First-principles data

HSE06 on r2SCAN geometries run on low-density amorphous structure of InGaZnO₄ at 4.75 grams per cubic centimetre, Ga atom (neighbours O at 1.81, 1.84 and 1.85 Å; H at 1.82 Å; nearest metal Zn at 3.17 Å; 1.82 Å from the defect) with the most spin in its sphere at an O vacancy holding two H (charge +1; as H2; the missing O was bonded to 2 In, 1 Ga and 1 Zn; nearest metals Zn at 2.2 Å, Ga at 2.3 Å, In at 2.6 Å, In at 2.6 Å and Ga at 3.2 Å) (remark: not checked against measurements; a learned potential made the glass; this method's Ga and In couplings were 30 to 70% too small in two measured radicals; the isotropic part lacks core polarization; this form is never the stable one in HSE06) finished: isotropic ⁶⁹Ga hyperfine coupling = 1451 MHz, principal ⁶⁹Ga hyperfine value (smallest in size) = 1379 MHz, principal ⁶⁹Ga hyperfine value (middle in size) = 1382 MHz, principal ⁶⁹Ga hyperfine value (largest in size) = 1590 MHz